DFT results

gas-phase dissociation Ta(O)H(OiPr)2 → TaH(OiPr)2 + O; ωB97M-V//ωB97X-D3(BJ) (remark: not checked against measurements; a ground state's spin is unsure); bond dissociation energy at 0 K: 8.35 eV
the gas-phase dissociation SiF2(NHMe) → SiF2 + NHMe; B2GP-PLYP-D3(BJ)//ωB97X-D3(BJ) (remark: not checked against measurements); bond dissociation energy at 0 K: 2.33 eV
dissociation of YBr3 into YBr2 and Br in the gas phase; r²SCAN-D4//ωB97X-D3(BJ) (remark: not checked against measurements); bond dissociation energy at 0 K: 4.72 eV
Co + C2H4 dissociation channel of the isolated Co(C2H4) molecule; PBE0-D3(BJ)//ωB97X-D3(BJ) (remark: not checked against measurements; the double hybrid and the other functionals disagree; a ground state's spin is unsure); bond dissociation energy at 0 K: 0.78 eV
dissociation of gaseous CH2SH into CH2 and SH, parent molecule: sulfanylmethyl radical; ωB97M-V//ωB97X-D3(BJ) (remark: not checked against measurements); bond dissociation energy at 0 K: 3.86 eV
gas-phase dissociation C3H8 → nPr + H, parent molecule: propane; PBE0-D3(BJ)//ωB97X-D3(BJ) (remark: not checked against measurements); bond dissociation energy at 0 K: 4.14 eV
gas-phase dissociation GeHMe2Cl → GeHMeCl + CH3; CCSD(T)//ωB97X-D3(BJ) (remark: not checked against measurements); bond dissociation energy at 0 K: 3.45 eV
dissociation of SnCl2(OH2) into SnCl(OH2) and Cl in the gas phase; B2GP-PLYP-D3(BJ)//ωB97X-D3(BJ) (remark: not checked against measurements); bond dissociation energy at 0 K: 4.14 eV
the gas-phase dissociation TiF(NH3) → TiF + NH3; PBE0-D3(BJ)//ωB97X-D3(BJ) (remark: not checked against measurements; a ground state's spin is unsure); bond dissociation energy at 0 K: 0.98 eV
gas-phase dissociation InMe2(AsH3) → InMe2 + AsH3; CCSD(T)//ωB97X-D3(BJ) (remark: not checked against measurements); bond dissociation energy at 0 K: 0.17 eV
gas-phase dissociation CH2=CHCN → C2H3 + CN, parent molecule: acrylonitrile; B2GP-PLYP-D3(BJ)//ωB97X-D3(BJ) (remark: not checked against measurements); bond dissociation energy at 0 K: 5.83 eV
gas-phase dissociation SeCl(OiPr) → SeCl + OiPr; CCSD(T)//ωB97X-D3(BJ) (remark: not checked against measurements); bond dissociation energy at 0 K: 2.50 eV
the gas-phase dissociation Bi(NMe2)3 → Bi(NMe2)2 + NMe2; ωB97M-V//ωB97X-D3(BJ) (remark: not checked against measurements); bond dissociation energy at 0 K: 1.92 eV
dissociation of SiF2Cl2 into SiFCl2 and F in the gas phase; CCSD(T)//ωB97X-D3(BJ) (remark: not checked against measurements); bond dissociation energy at 0 K: 6.83 eV
the gas-phase dissociation Ru(CO)3(NH3) → Ru(CO)3 + NH3; PBE0-D3(BJ)//ωB97X-D3(BJ) (remark: not checked against measurements); bond dissociation energy at 0 K: 1.46 eV
the gas-phase dissociation PMe2(NCO) → PMe2 + NCO; PBE0-D3(BJ)//ωB97X-D3(BJ) (remark: not checked against measurements); bond dissociation energy at 0 K: 3.83 eV